DFT results

With r2SCAN+rVV10, we obtain for an excess electron self-trapped as a small polaron in AgCsO (I4/mmm, #139) (remark: no self-trapped carrier was found) an energy gain of the trapped state over the delocalized state of 0.00 eV.

With r2SCAN, we obtain for Si on N's site in beta-Si3N4 (P63/m) a (2+/1+) level relative to the valence band maximum of -0.24 eV and a (1+/1-) level relative to the valence band maximum of 2.57 eV.

Calculations on neutral V_O (on the site with bonds of Hf 2.12, Zr 2.15, Hf 2.24, Zr 2.26 Å) in ordered Hf0.5Zr0.5O2 (ordered ferroelectric, q=0) with HSE06 (remark: this method missed its lab check) yield a formation energy referenced to half an isolated O2 molecule of 6.18 eV.

Calculations on Mg_Al in AlMg2AgTe4 (I-42m, #121) (at the defect's most favorable μ limit) with r2SCAN+rVV10 with HSE06 band edges yield a defect formation energy with E_F halfway between the VBM and CBM of 0.12 eV.

Calculations on WO9S2(100) surface (P2_1/c, #14) (terminated by O over O) with r2SCAN+rVV10 yield an out-of-plane displacement of outer oxygen atoms (positive away from the slab centre) of 0.00 angstrom.

Calculations on a random alloy of Ti0.75V0.25Al3 (I4/mmm) with r2SCAN yield a mean atomic volume of 15 Å³ per atom.

With r2SCAN, we obtain for the (10-12) surface of Ta5N6 (P63/mcm) (ending in N over Ta, N and Ta) an electron work function of 3.4 eV.

Calculations on Cl on Se's site in BiAl2Se4 (P4/nnc) with r2SCAN+rVV10 with HSE06 band edges yield a (1+/0) level relative to the valence band maximum of 2.10 eV and a donor ionization energy (1+/0) of 0.92 eV.

With r2SCAN+rVV10, we obtain for MnCoTe (Cmcm, #63) a net magnetic moment μ of 0.0 Bohr magnetons per atom.

With r2SCAN with HSE06 band edges, we obtain for Na_K in ordered K1.25Na0.75MoO4 (P1, #1) (Wyckoff site 1a, (x, y, z) = (0, 0, 0), atomic chemical potentials minimizing the defect formation energy) (remark: further charges may be stable) a defect formation energy with E_F halfway between the VBM and CBM of 0.14 eV.

With r2SCAN+rVV10 with HSE06 band edges, we obtain for Se_Hg in Hg2MgSe3 (Imm2, #44) (remark: further charges may be stable) a (2+/1+) level relative to the valence band maximum of 0.22 eV, a (2+/1+) level's depth below the conduction band minimum of 0.75 eV, a (1+/0) level relative to the valence band maximum of 0.35 eV and a donor ionization energy (1+/0) of 0.61 eV.

With r2SCAN, we obtain for a dilute Ca solute in Sc3PtSi3 (Pnma) (remark: it replaces Sc) a heat of solution ΔH_sol at the solubility limit of 0.45 eV and a ΔV of 7.6 Å³ per solute atom.

With r2SCAN with HSE06 band edges, we obtain for Er_Bi in Bi6ZnO15P2 (C2, #5) (4c position, (x, y, z) = (0.03, 0.54, 0.74)) a no-phonon line energy for electron trapping by the defect in charge state +1 of 3.33 eV, a lattice reorganization energy λ (e⁻ capture, initial q = +1) of 1.34 eV, a ⟨ħω⟩ (e⁻ capture, initial q = +1) of 46 meV, a Huang–Rhys factor S (lower bound, electron capture, q = +1) of 29.2, a classical barrier for nonradiative electron capture in the +1 charge state of 0.74 eV and a luminescence peak if a centre of charge +1 captures an electron radiatively of 1.99 eV.

Calculations on Sn on In's site in AgCdInSe3 (Cm) with r2SCAN+rVV10 with HSE06 band edges yield a (1+/0) level relative to the valence band maximum of 0.73 eV and a donor ionization energy (1+/0) of 0.01 eV.

With HSE06, we obtain for a Mg_Al-V_Al pair in rhombohedral perovskite AlLaO3 (remark: the host may rearrange around Mg_Al–v_Al(+2); another spin is within 0.1 eV) a total magnetic moment in charge state +2 of 4 μB.

Calculations on Gd2ZnS2O14Te2(010) surface (P-1, #2) (terminated by O over O and OTe, from the bulk band edges) with HSE06 yield an electron affinity χ of 2.6 eV.

With r2SCAN with HSE06 band edges, we obtain for C on O's site in NdB3O6 (C2/c) (site 8f at 0.1 0.31 0.99) (remark: further charges may be stable) a ZPL position for hole capture by a center of charge -2 of 4.09 eV, a relaxation energy E_rel (hole capture, initial charge -2) of 1.11 eV, a mean energy of the phonons coupled to hole capture by a centre of charge -2 of 110 meV, a HR factor S, lower limit (h⁺ capture, charge state -2) of 10.0, a classical energy barrier for hole capture by multiphonon emission at charge -2 of 2.01 eV and a luminescence band maximum for radiative capture of a hole by the defect with charge -2 of 2.98 eV.

Calculations on a V_O-V_Si pair in Si2N2O (Cmc2_1, #36) with HSE06 (remark: the host may rearrange around v_O–v_Si(+2); a lower state of v_O–v_Si(+2) may be missing; v_Si can rearrange into a lower defect) yield an E_bind (positive if bound) for (V_O–V_Si)^2+ from V_O^2+ + V_Si^0 of 4.36 eV.

With r2SCAN with HSE06 band edges, we obtain for V_Al in Al4CaS7 (Pmn2_1, #31) (at (0.25, 0.84, 0.73) on the 4b Wyckoff position) an unpaired electron count at charge +3 of 0.00, an unpaired electron count at charge +2 of 1, an unpaired electron count at charge +1 of 0.00, an unpaired electron count at charge -1 of 0.00 and an unpaired electron count at charge -3 of 0.00.

Calculations on Al_Ge in alpha-quartz GeO2 (P3_121, #152) with r2SCAN with HSE06 band edges yield a no-phonon line energy for electron trapping by the defect in charge state 0 of 3.21 eV, a lattice reorganization energy λ (e⁻ capture, initial q = 0) of 1.13 eV, a ⟨ħω⟩ (e⁻ capture, initial q = 0) of 67 meV, a Huang–Rhys factor S (lower bound, electron capture, q = 0) of 16.9, a classical barrier for nonradiative electron capture in the 0 charge state of 0.95 eV and a luminescence peak if a centre of charge 0 captures an electron radiatively of 2.08 eV.

Calculations on a Si_In-V_In pair in InP with r2SCAN (remark: Si_In–v_In can rearrange into a lower defect) yield an acceptor ionization energy (0/1-) of 0.26 eV and a (1-/2-) level relative to the valence band maximum of 0.50 eV.

Calculations on Sn3Eu(100) surface (Pm-3m, #221) (terminated by half a layer of EuSn over 2 Sn) with r2SCAN yield a μ_loc (topmost Eu atoms) of 6.94 μB.

With r2SCAN+rVV10, we obtain for a random alloy of CdSn0.1Si0.9P2 (I-42d) a mean nearest-neighbour Sn–P distance of 2.48 angstrom and a mean nearest-neighbour Si–P distance of 2.25 angstrom.

Calculations on V_As in ordered In0.5Al0.5As (R3m, #160) (Wyckoff site 3a, (x, y, z) = (0, 0, 0.62), atomic chemical potentials minimizing the defect formation energy) with r2SCAN+rVV10 with HSE06 band edges yield a defect formation energy at the valence band maximum (q = +3) of 2.13 eV, a defect formation energy at the valence band maximum (q = +1) of 1.30 eV, a defect formation energy at the valence band maximum (q = 0) of 1.83 eV, a defect formation energy at the valence band maximum (q = -1) of 2.60 eV, a defect formation energy at the valence band maximum (q = -2) of 4.15 eV and a defect formation energy at the valence band maximum (q = -3) of 5.80 eV.